[HSE06 ΔSCF on r2SCAN+rVV10 geometries] pristine surface of amorphous InGaZnO4, surface Zn atom (bonded to 2 O, and to Ru of the adsorbate; 0.9 Å below the adsorbate-free surface's top heavy atom) beside intact adsorbed Ru(EtCp)2, coverage 0.86 per nm² (remark: its lab check passed, but had no case like this; one small patch, and a learned potential made the glass; a bond of the surface opens): Zn 2p3/2 CLS relative to the substrate component = 0.45 eV